First-principles data

Formula, Method, Remark, Result
a single Mg adatom at a B step (with a triangular microfacet) of Hf(0001), transition-state theory on PBEsol, "the same calculation in r2SCAN+rVV10 missed its lab check on barriers; only a scale, as the barrier is under 3 kT", hop frequency per pathway on the terrace at 250 °C 2.3e+11 s⁻¹; hop frequency per pathway on the terrace at 400 °C 4.2e+11 s⁻¹
isolated In adatom at the B-type step (triangular microfacet) on Al(111), transition-state theory on r2SCAN+rVV10, "this method missed its lab check on barriers; only a scale, as the barrier is under 3 kT", hop frequency per pathway on the terrace at 25 °C 1.3e+11 s⁻¹; hop frequency per pathway on the terrace at 100 °C 2e+11 s⁻¹; hop frequency per pathway on the terrace at 250 °C 3.3e+11 s⁻¹; hop frequency per pathway on the terrace at 400 °C 4.2e+11 s⁻¹
Hf adatom at a close-packed Ir(100) step, transition-state theory on RPBE with r2SCAN+rVV10's prefactor, the same calculation in r2SCAN+rVV10 missed its lab check on barriers, hop frequency per pathway on the terrace at 25 °C 1.4e-07 s⁻¹; hop frequency per pathway on the terrace at 100 °C 0.00099 s⁻¹; hop frequency per pathway on the terrace at 250 °C 24 s⁻¹; hop frequency per pathway on the terrace at 400 °C 6700 s⁻¹
a single Al adatom at a close-packed step of Ta(110), transition-state theory on RPBE with PBEsol's prefactor, the same calculation in r2SCAN+rVV10 missed its lab check on barriers, hop frequency per pathway on the terrace at 25 °C 3.7e+06 s⁻¹; hop frequency per pathway on the terrace at 100 °C 6.2e+07 s⁻¹; hop frequency per pathway on the terrace at 250 °C 1.5e+09 s⁻¹; hop frequency per pathway on the terrace at 400 °C 9.1e+09 s⁻¹